- Co5ErP3 (Pnma): r2SCAN meta-GGA total magnetic moment without the 4f contribution 0.00 μB per formula unit
- Mn2ErO5 (Pbam): r2SCAN+U total magnetic moment without the 4f contribution 0.00 μB per formula unit
- ScTbSb (P4/nmm): r2SCAN+rVV10 total magnetic moment without the 4f contribution 0.31 μB per formula unit, magnetisation excluding the 4f contribution 0.048 T, Fermi-level spin polarization in percent (4f moments excluded) 27
- MnTb3B7 (Cmcm): r2SCAN meta-GGA total magnetic moment without the 4f contribution 0.00 μB per formula unit
- PuSmSbI2 (P3m1): r2SCAN+rVV10 total magnetic moment without the 4f contribution 5.71 μB per formula unit, magnetisation excluding the 4f contribution 0.37 T, Fermi-level spin polarization in percent (4f moments excluded) 48
- Nd3Co13B2 (P6/mmm): r2SCAN meta-GGA total magnetic moment without the 4f contribution 17.17 μB per formula unit, magnetisation excluding the 4f contribution 0.84 T, Fermi-level spin polarization in percent (4f moments excluded) -58
- Ba2Tb2Co4O11 (P2): r2SCAN+U total magnetic moment without the 4f contribution 1.19 μB per formula unit, magnetisation excluding the 4f contribution 0.061 T, Fermi-level spin polarization in percent (4f moments excluded) -6
- CoNdSb3 (Pbcm): r2SCAN meta-GGA total magnetic moment without the 4f contribution 0.00 μB per formula unit
- U2SmCs3S6 (C2/m): r2SCAN+rVV10 (remark: 4f levels left out) total magnetic moment without the 4f contribution 6 μB per formula unit, magnetisation excluding the 4f contribution 0.19 T, Fermi-level spin polarization in percent (4f moments excluded) 96
- VErF6 (Fm-3m): r2SCAN+U total magnetic moment without the 4f contribution 2 μB per formula unit, magnetisation excluding the 4f contribution 0.17 T
- hcp terbium: r2SCAN meta-GGA total magnetic moment without the 4f contribution 0.00 μB per formula unit
- orthorhombic neodymium chromite: r2SCAN+U total magnetic moment without the 4f contribution 0.00 μB per formula unit
- double perovskite OsNd2LiO6: r2SCAN meta-GGA total magnetic moment without the 4f contribution 0.00 μB per formula unit
- Ga4Ti2Tb (I4/mmm): r2SCAN meta-GGA total magnetic moment without the 4f contribution 0.00 μB per formula unit
- FeSm2BaS5 (I4/mcm): r2SCAN meta-GGA total magnetic moment without the 4f contribution 0.00 μB per formula unit
- NpTm2N4 (Pbam): r2SCAN meta-GGA total magnetic moment without the 4f contribution 0.00 μB per formula unit
- zircon-type neodymium chromate(V): r2SCAN+U total magnetic moment without the 4f contribution 0.00 μB per formula unit
- Ni13Er3B2 (P6/mmm): r2SCAN meta-GGA total magnetic moment without the 4f contribution 0.00 μB per formula unit
- Nd2Mo2O7 (I41/a): r2SCAN+U total magnetic moment without the 4f contribution 4 μB per formula unit, magnetisation excluding the 4f contribution 0.32 T
- AlCo2Ho6 (Immm): r2SCAN meta-GGA total magnetic moment without the 4f contribution 0.00 μB per formula unit
- CrNdAsO (P4/nmm): r2SCAN meta-GGA total magnetic moment without the 4f contribution 0.00 μB per formula unit
- double perovskite MnNiSm2O6: r2SCAN+U total magnetic moment without the 4f contribution 5 μB per formula unit, magnetisation excluding the 4f contribution 0.52 T
- Ga8FeEr2 (P4/mmm): r2SCAN meta-GGA total magnetic moment without the 4f contribution 0.00 μB per formula unit
- ErFeC2 (Amm2): r2SCAN meta-GGA total magnetic moment without the 4f contribution 0.00 μB per formula unit